- nadorite (PbSbO$_{2}$Cl): AMSET without the carriers' screening of phonons (r2SCAN's bands fitted to HSE06's, with spin-orbit coupling) relative contribution of polar optical phonons to hole scattering in the pure crystal at 600 K 99 %, p-type power factor anisotropy at 600 K (AMSET, best-axis peak over worst-axis value at the same doping) 3.0, peak thermoelectric power factor (PF) for holes along the most favorable axis calculated with AMSET at 600 K 3.8 μW/(cm K²), AMSET electrical conductivity at 600 K for a hole concentration of 10¹⁹ cm⁻³ 3 S/cm, AMSET-calculated mobility at 600 K for a hole concentration of 10¹⁹ cm⁻³ 2 cm2/V·s
- GaPt$_{2}$Sb (P$\bar{6}$m2, No. 187): r2SCAN+rVV10 magnetization M 0.00 μ_B/atom
- NbLiCs$_{2}$Se$_{4}$ (Fddd, No. 70): r2SCAN+rVV10 crystallographic density D$_{x}$ 4.10 g/cm³, energy relative to competing phases -11 meV/atom, atomization energy per atom 3.94 eV/atom
- IrCuB (Fdd2): DFT-r2SCAN formation energy from the elements -0.21 eV/atom
- SnGeO$_{4}$ (Cmmm, No. 65): DFT-r2SCAN bulk elastic modulus 230 GPa
- WTaS$_{4}$ (P$\bar{6}$m2, No. 187): optB86b-vdW crystallographic density D$_{x}$ 7.36 g/cm³, energy relative to competing phases 16 meV/atom, D(E$_{F}$) 0.40 per eV per atom
- chalcopyrite CuBS$_{2}$: AMSET without the carriers' screening of phonons (r2SCAN's bands fitted to HSE06's, with spin-orbit coupling) electron mobility at 900 K (AMSET) 85 cm2/V·s, AMSET power factor at 900 K and optimal electron doping 29.6 μW/(cm K²), AMSET-predicted Seebeck coefficient α at 900 K for 10¹⁹ cm⁻³ electron doping -342 uV/K, peak n-type ZT at 900 K with an assumed lattice thermal conductivity 0.96, second-best-axis μ$_{n}$ at 900 K computed with AMSET 93 cm2/V·s, intrinsic electron–polar-phonon scattering rate at 900 K 43.2 per ps
- Co$_{2}$CuSiO$_{5}$ (C2/m, No. 12): r2SCAN+U volume 11.6 Å^3/atom
- Rh6HoGe4 (#187): DFT-r2SCAN crystallographic density D$_{x}$ 10.58 g/cm³, energy relative to competing phases -37 meV/atom, D(E$_{F}$) 0.35 per eV per atom
- ZrNb2C3 (P-3m1), spin-orbit: if heavy: r2SCAN with the coupling to phonons electronic heat capacity coefficient calculated with r2SCAN, after any correction for spin-orbit interaction 6.64 mJ/(mol K²)
- HgPm$_{4}$S$_{2}$ (Cmcm, No. 63): r2SCAN+rVV10, from the optical spectrum free-carrier plasma frequency ω$_{p}$ 2.68 eV
- InGd$_{3}$O$_{6}$ (R$\bar{3}$, No. 148): Boltzmann equation in the hybrid HSE06 relative coherence contribution to the lattice thermal conductivity at 300 K (BTE, HSE06) 4.73 %, mean fractional phonon linewidth ⟨Γ/ω⟩ at T = 300 K from HSE06 1.9 %